Simulation summary

PET-OMat-S (machine-learned potential) predicts that Nb<sub>2</sub>Si<sub>2</sub>BiSb [#99] has an energy relative to the composition-weighted average of NbSiSb and NbSiBi in their P4/nmm forms of 8.433 meV atom⁻¹.